DFT results

With revPBE, we obtain for cubic PbTiO3 (Pm-3m) (started as Pm-3m) (remark: doubtful: it includes the strain energy of another functional's geometry) an E − E(P4mm) of 36.97 meV atom⁻¹.
With rigid-ion Morse (force field), we obtain for cubic perovskite BTO (Pmmm initial structure) an E − E(P4mm) of 0.00 meV atom⁻¹.